Computed values

pre-reaction adduct for gas-phase formation of SiCl<sub>2</sub>(CH<sub>2</sub>CH<sub>2</sub>CH<sub>3</sub>)(OSiH<sub>2</sub>OSiH<sub>2</sub>OH) and HCl from SiCl<sub>3</sub>(CH<sub>2</sub>CH<sub>2</sub>CH<sub>3</sub>) and HOSiH<sub>2</sub>OSiH<sub>2</sub>OH, singlet; path: proton relay through the neighboring OH; second reactant: a molecular model of a pair of neighbouring silanols; surface modeled: silica by r2SCAN-D4//ωB97X-D3(BJ) (remark: not checked against measurements) => ΔH(298 K) relative to separated reactants -24.5 kJ/mol
the reactant complex of the gas-phase addition Ta((CH3)3CN)(N(CH3)2)3 + BH3 → TaH(BH2NC(CH3)3)(N(CH3)2)3, singlet by r2SCAN-D4//ωB97X-D3(BJ) (remark: not checked against measurements) => ΔH(298 K) relative to separated reactants -195.6 kJ/mol